DFT (r2SCAN) gives an O atom (bonded to 3 In and 1 Ga; 3.83 Å from the defect) at an O vacancy holding two H (charge 0; as two H on metals; the missing O was bonded to 1 In and 2 Ga; nearest metals Ga at 1.9 Å, Ga at 2.0 Å, In at 2.2 Å, In at 3.5 Å and Ga at 3.7 Å) in amorphous oxide of In and Ga in the atomic ratio 1:1 (remark: such values missed their lab check; a learned potential made the glass; the sign means little, as η is near 1) a quadrupole coupling C_Q of ¹⁷O of -2.34 MHz and a field-gradient asymmetry η of 1.

r2SCAN+rVV10 gives adsorbed SiBr4 on bare Ru(0001) (coverage 0.99 per nm², intact) (remark: at best metastable, as a reacted form is lower in r2SCAN+rVV10) a deformation energy of the surface of 0.10 eV, a deformation energy of the adsorbate of 0.22 eV, an interaction energy of the deformed adsorbate and surface of -1.68 eV, a nonlocal dispersion term of the adsorption energy of -0.73 eV, a zero-point energy change on adsorption of -0.01 eV and a highest harmonic wavenumber of the adsorbate of 454 cm-1.

LAK predicts that KNi2In9 in P6/mmm (r2SCAN structure) has a product ρλ of resistivity and mean free path (constant mean free path, along a) of 29.1 ×10⁻¹⁶ Ω m², a product ρλ of resistivity and mean free path (constant mean free path, along c) of 17.4 ×10⁻¹⁶ Ω m² and a product ρλ of resistivity and mean free path (constant mean free path, from the conductivity's mean over directions) of 23.8 ×10⁻¹⁶ Ω m².

DFT (r2SCAN) predicts that Rh6Sn5B2 in P-62m (r2SCAN structure) has a product ρλ of resistivity and mean free path (constant mean free path, along a) of 24.7 ×10⁻¹⁶ Ω m², a product ρλ of resistivity and mean free path (constant mean free path, along c) of 21.2 ×10⁻¹⁶ Ω m² and a product ρλ of resistivity and mean free path (constant mean free path, from the conductivity's mean over directions) of 23.4 ×10⁻¹⁶ Ω m².

r2SCAN+rVV10//rev-vdW-DF2 gives CoH(PF3)4 adsorbed on the Si-precovered (12.8 nm⁻²), Co/Si-terminated (100) surface of CoSi (1.56 nm² cell) (remark: the same calculation in rev-vdW-DF2 missed its lab check on clean surfaces; the slab's lower magnetic state isn't used) an adsorption energy (negative if bound) of -0.70 eV and a change in adsorption energy from the clean surface (positive if weaker) of 0.14 eV.

HSE06 on r2SCAN+rVV10 geometries gives antipolar orthorhombic Pbca HfO2 (clamped to the polar phase's (001) plane at -1% biaxial strain, in its own lowest orientation) (remark: not checked against measurements) an energy relative to the polar Pca21 film of -22.1 meV per formula unit.

DFT-PBEsol gives F on As's site in zinc-blende GaAs in F-43m (neutral, F relaxed off the site, like an interstitial beside a vacancy) a distance from F to Ga (the 2 nearest Ga among the neighbors of F and of its starting site) of 2.04 Å, a stretching force constant between F and Ga (the 2 nearest Ga among the neighbors of F and of its starting site) of 2.1 eV/Å², a distance from F to Ga (the 3rd to 4th nearest Ga among the neighbors of F and of its starting site) of 2.97 Å and a stretching force constant between F and Ga (the 3rd to 4th nearest Ga among the neighbors of F and of its starting site) of 0.0 eV/Å².

ωB97X-D3(BJ) gives gaseous BCl3(PH3)⁻ (doublet, anion of: trichloro(phosphine)boron) a highest Hirshfeld spin population on one Cl atom of 0.06 and a Hirshfeld spin population on the phosphine ligand of 0.68.

r2SCAN on r2SCAN+rVV10 geometries gives a vacuum-separated Hf0.5Zr0.5O2 (001) slab containing 4 cation planes and constructed from the non-centrosymmetric orthorhombic structure (space group Pca2_1) (polar axis c, Hf and Zr in alternate planes, 1×2 cell, with 1 × (O²⁻ added on the positive face and O²⁻ taken off on the negative face) per 53 Å² cell) (remark: not checked against measurements; it may have no barrier to the lower form; rough, as the bare film leaves this phase; only metastable) an energy change from the bare film (per pair of charges put on the faces, negative if favorable) of 3.153 eV.

transition-state theory on optB88-vdW//r2SCAN+rVV10 predicts that the reaction OH* + PhCOOH → C7H5O2* + H2O (PhCOOH = benzoic acid) on amorphous Al2O3 with 7.2 OH per nm² (1.11 nm² cell, gas at 10 Pa) (remark: not checked against measurements; one patch of a glass that a learned potential made; other bonds change too; the slab has a lower form; with estimated vibrations) has a Arrhenius activation energy of desorption of the gaseous product (250 °C) of 0.39 eV and a log10 of the rate constant of desorption of the gaseous product in s⁻¹ (250 °C) of 12.1.

PBE0-D3(BJ) on r2SCAN+rVV10 geometries gives the reaction Si-H + H2 → Si-H + H2 of one molecule with one Si-H bond in hydrogenated amorphous silicon carbide (a-SiC:H, 42 at.% H, Si40C44H60 cell) (at one 1.48 Å bond picked as typical, with the attacked Si bonded to H at 1.48, C at 1.85, C at 1.87 and C at 1.89 Å, and the leaving H to 1 Si) (remark: not checked against measurements; the glass is a bond-switching model) an energy of the molecule beside the bond before it reacts (relative to the free gas and the empty glass) of -0.14 eV.

r2SCAN-D4//ωB97X-D3(BJ) predicts that the gas-phase dissociative ionization e⁻ + ZnCl(hfac) → Zn(hfac)⁺ + Cl + 2 e⁻ (hfac: hexafluoroacetylacetonato) (remark: not checked against measurements) has a thermochemical threshold energy at 0 K of 12.39 eV.

HISS gives Cl-decorated O vacancy near the interface of amorphous HfO2 on amorphous In2O3 (1.3 Å into the amorphous In2O3 from interface 1) (remark: one site in one model; a nearby site is lower; a lower state of another sort isn't counted; a lower structure may be missing; not checked against measurements) a passivation reaction energy (negative if exothermic) exchanging atoms with Cl2 molecules (Fermi level at mid-gap of amorphous In2O3) of 1.03 eV and a passivation reaction energy (negative if exothermic) from HCl, releasing 1/2 H2 (Fermi level at mid-gap of amorphous In2O3) of 2.05 eV.

r2SCAN+rVV10 gives NbCl5 adsorbed on bare Rh(111) (coverage 1.01 per nm², intact) (remark: this method missed its lab check; at best metastable, as a reacted form is lower in r2SCAN+rVV10) an adsorption energy (negative if bound) of -4.02 eV.

CCSD(T)//PBE0-D3(BJ) predicts that the gas-phase reaction ZnH(OiPr) → Zn + iPrOH (remark: not checked against measurements) has a reaction enthalpy at 298 K of 39.7 kJ/mol.

r2SCAN+rVV10 gives Ce-substituted HfO2 (monoclinic, P21/c) with a Ce cation fraction of 12.5% (stress-free, one quasi-random Hf28Ce4O64 cell) a density of 9.658 g/cm³ and an effective polar phonon frequency of 329 cm-1.

HSE06 (relaxed in HSE06) predicts that N on O's site in amorphous In-Ga-Zn oxide (In:Ga:Zn = 1:4:1) (at an O site originally bonded to Ga at 1.81 Å, Ga at 1.87 Å, Zn at 1.94 Å) (remark: a learned potential made the glass; not checked against measurements, and a related check on crystals missed; the RPA puts such levels lower in energy; one site in one model) has a transition level below conduction band (+1/-1) of 1.17 eV.

transition-state theory on optB88-vdW//r2SCAN+rVV10 predicts that the reaction Mo(NtBu)2(NMe2)2 → Mo(NtBu)2(NMe2)* + NMe2* (Mo(NtBu)2(NMe2)2 = bis(tert-butylimido)bis(dimethylamido)molybdenum) on amorphous TiO2 with 4.1 OH/nm² (1.46 nm² cell, gas at 10 Pa) (remark: r2SCAN+rVV10 missed its lab check on sticking probabilities; a higher saddle may lie on the way; a lower path may exist; one patch of a glass that a learned potential made; the saddle covers only part of the step; the saddle may be that of another motion; with estimated vibrations) has a log10 of the rate constant of the reaction from the adsorbed state in s⁻¹ (250 °C) of 12.5.

DFT (r2SCAN) gives an O atom (bonded to 1 In, 1 Ga and 1 Zn; 3.22 Å from the defect) at interstitial H (charge +1; as a hydroxyl; nearest metals Zn at 2.5 Å, Zn at 2.5 Å, In at 2.6 Å, Zn at 2.7 Å and In at 2.7 Å) in amorphous multicomponent oxide with In, Ga and Zn cations in a mole ratio of 1:1:4 (remark: such values missed their lab check; a learned potential made the glass; includes a lasting rearrangement of the glass) a quadrupole coupling C_Q of ¹⁷O of 5.19 MHz and a field-gradient asymmetry η of 0.66.

hybrid DFT (HSE06) predicts that w-GaN with 12.5% O on the anion sublattice and 4.17% compensating vacancies on the cation sublattice (stress-free, Ga46N42O6 cell) (remark: not checked against measurements) has a static permittivity perpendicular to c (at fixed strain) of 8.90 and a static permittivity along c (at fixed strain) of 10.13.

HSE06 on r2SCAN geometries gives a Zn atom (bonded to 4 O; 2.60 Å from the defect) at an O vacancy holding one H (charge +1; as H on metal; the missing O was bonded to 2 Ga and 2 Zn; nearest metals Zn at 1.7 Å, Ga at 1.7 Å, Ga at 2.3 Å, Zn at 2.6 Å and Zn at 3.6 Å) in amorphous-phase InGaZnO4 (remark: such values missed their lab check; a learned potential made the glass) a quadrupole coupling C_Q of ⁶⁷Zn of 41.5 MHz.

harmonic transition-state theory on rev-vdW-DF2 predicts that the reaction AlH(CH3)2Cl* → AlH(CH3)Cl* + CH3* on Al-terminated θ-CuAl2(001) (remark: this method missed its lab check on barriers; an adsorbate has partly split) has a log10 of the forward rate constant in s⁻¹ (200 °C) of 7.1, a log10 of the forward rate constant in s⁻¹ (300 °C) of 7.9 and a log10 of the forward rate constant in s⁻¹ (400 °C) of 8.4.

ωB97X-D3(BJ) gives the gas-phase silylation MoOF4 + Si2H6 → MoO(SiH3)F3 + SiH3F a Mo-Si distance (new bond in the first product) of 2.55 Å, a Mo-Si Mayer bond order (new bond in the first product) of 0.92, a Hirshfeld charge on the Mo in the first product of 0.92 e, a Si-F distance (new bond in the second product) of 1.61 Å, a Si-F Mayer bond order (new bond in the second product) of 1.06 and a Hirshfeld charge on the Si in the second product of 0.43 e.

RPBE//r2SCAN+rVV10 predicts that the reaction N-H* + AlMe2(OiPr) → N-AlMe2* + iPrOH (first ligand exchange) on NH2/NH-terminated β-Si3N4(0001) (6.0 and 6.0 nm⁻², respectively) (1.50 nm² cell) (remark: r2SCAN+rVV10 missed its lab check on barriers) has an activation barrier (from the adsorbed state) of 0.94 eV, a transition-state energy (relative to the separated reactants) of 0.53 eV, a reverse barrier (from the adsorbed products) of 0.29 eV and an overall barrier (largest rise from any state to a later one, desorption included) of 0.97 eV.